DFT results

[WC] wolframite-type magnesium molybdate (P2/c) (remark: doubtful: it includes the strain energy of another functional's geometry): enthalpy of formation = -2.34 eV per atom [experiment: MgMoO4 (C2/m): formation enthalpy = -341.2 kcal/mol (298 K, EMF)]
[PBEsol] Sc6BC (P2/c), 2 + 2 superlattice: enthalpy of formation = -0.12 eV per atom
[r²SCAN+rVV10] dinickel boride (Ni2B) (I4/mcm): enthalpy of formation = -0.30 eV per atom [experiment: formation enthalpy = -63.8 kJ/mol, or -0.22 eV/atom (tetragonal, 298 K)]
[LDA] BeMgCdSSe2 (Pmm2), 1 + 1 superlattice (remark: doubtful: it includes the strain energy of another functional's geometry): enthalpy of formation = -0.87 eV per atom
[mBEEF] VCoIrSi3 (R3m), 2 + 2 superlattice (remark: doubtful: it includes the strain energy of another functional's geometry): enthalpy of formation = -0.46 eV per atom
[PBEsol] Y2PdPb (P21/m): enthalpy of formation = -0.74 eV per atom
[PBEsol+D3(BJ)] Ba2H2O2BrCl (P3m1), 1 + 1 superlattice: enthalpy of formation = -2.34 eV per atom
[vdW-DF2] Ti2Fe3As2 (R3m) (remark: doubtful: it includes the strain energy of another functional's geometry): enthalpy of formation = -0.23 eV per atom
[PET-OMAD-S (machine-learned potential)] HfTiAs (I4/mmm), 1 + 1 superlattice: enthalpy of formation = -0.67 eV per atom
[rVV10] ZrMoSe4 (Cm): enthalpy of formation = -0.79 eV per atom
[rSCAN] VRuCoPt (Pmmm) (remark: doubtful: it includes the strain energy of another functional's geometry): enthalpy of formation = -0.26 eV per atom
[PBEsol] AgAuAl2S4 (P3m1), 3 + 3 superlattice: enthalpy of formation = -0.67 eV per atom
[PET-OMat-S (machine-learned potential)] Mn2CoNiSi2 (P21/c), 2 + 2 superlattice: enthalpy of formation = -0.48 eV per atom
[r2SCAN] HfCr2 (Fd-3m): enthalpy of formation = 0.10 eV per atom
[PBEsol] HfScRu (Pmmm), 1 + 1 superlattice: enthalpy of formation = -0.43 eV per atom
[PBEsol] LaCoGe2Si (I4mm): enthalpy of formation = -0.70 eV per atom